Calculated properties

* ZnF2 (space group P6_222, #180): GGA-PBEsol electron effective mass 0.60 m_e
* MgCaO2 (space group R-3m, #166): WC (remark: doubtful) electron effective mass 0.70 m_e
* ordered Hg0.25Zn0.75S (space group P3m1, #156): GGA-PBE electron effective mass 0.12 m_e
* NaCuNb2O6 (space group R3, #146): WC (remark: doubtful) electron effective mass 1.02 m_e
* GeZrO4 (space group Pmmn, #59): GGA-PBEsol electron effective mass 0.28 m_e
* BaMgC2O6 (space group R-3c, #167), at 8 GPa: GGA-PBEsol electron effective mass 1.03 m_e
* MgGeSe2 (space group P3m1, #156): GLLB-SC electron effective mass 0.14 m_e
* SiPN3 (space group Amm2, #38): GGA-PBE electron effective mass 0.52 m_e
* MgZn3S2Se2 (space group P3m1, #156), +1% uniaxial strain along [1-100]: optB88-vdW electron effective mass 0.16 m_e
* Rb2TaNbO6 (space group Fm-3m, #225): revTPSS electron effective mass 0.39 m_e
* Mg3CdZn2Te6 (space group Pm, #6): r²SCAN electron effective mass 0.15 m_e
* Zn2SnGeO6 (space group R3, #146), +2.25% biaxial strain in the (0001) plane, other dimensions held: GGA-PBEsol electron effective mass 0.18 m_e
* 2H-WS2, +1.5% biaxial strain in the (0001) plane: r2SCAN+rVV10 electron effective mass 0.42 m_e
* Zn4GeSi3As8 (space group P-4, #81): GGA-PBE electron effective mass 0.04 m_e
* HfMoO5 (space group Pmn2_1, #31), at 6 GPa: GGA-PBE electron effective mass 1.03 m_e
* PbSnMgS3 (space group I4mm, #107): GGA-PBEsol (remark: doubtful) electron effective mass 0.16 m_e
* GeHf2N4 (space group P2_1/m, #11): optB88-vdW electron effective mass 0.45 m_e
* Ti2SiGeO8 (space group Imm2), on the lattice of Sn2SiGeO8: GGA-PBEsol electron effective mass 0.94 m_e
* PbZrO2Se (space group P4/mmm), at 5 GPa: GGA-PBE electron effective mass 0.13 m_e
* ordered W0.5Mo0.5O3 (space group P4/n, #85): vdW-DF-cx (remark: doubtful) electron effective mass 0.24 m_e
* BaSrTi2O6 (space group Pm), at 6 GPa: vdW-DF-C09 electron effective mass 0.53 m_e
* Li2TaNbO6 (space group C2/m): GGA-PBEsol (remark: doubtful) electron effective mass 3.53 m_e
* TiO2 (space group P3_121, #152), +1% uniaxial strain along [11-20]: GGA-PBE electron effective mass 1.19 m_e [expt.: unstrained TiO2 (anatase, I41/amd): electron mass = 1 m_e (approximate)]
* SiSe2 (space group Ibam, #72), -3.6% uniaxial strain along [001]: r2SCAN+D3(BJ) electron effective mass 0.72 m_e
* BiBr3 (space group P6322), -4.5% biaxial strain in the (0001) plane, other dimensions held: LDA electron effective mass 0.57 m_e
* InGaAl2O6 (space group R3), +1.6% biaxial strain in the (0001) plane: LDA electron effective mass 0.27 m_e
* Li4TeO5 (space group P-1, #2), -4.5% biaxial strain in the (010) plane, other dimensions held: GGA-PBE electron effective mass 0.74 m_e
* MgPbO2 (space group P4mm, #99): GGA-PBEsol electron effective mass 0.63 m_e
* 14H-SiC (space group P3m1): GFN1-xTB (tight binding) electron effective mass 0.62 m_e [expt.: SiC (phase not stated): electron mass = 0.6 m_e]
* thortveitite (Sc2Si2O7) (space group C2/m), -3% biaxial strain in the (001) plane, other dimensions held: GGA-PBEsol electron effective mass 1.91 m_e
* LaYH6O6 (space group P-6, #174), -1.2% biaxial strain in the (0001) plane: r²SCAN electron effective mass 0.59 m_e
* Sr2HfTiO6 (space group P4/mmm, #123): r²SCAN (remark: doubtful) electron effective mass 0.71 m_e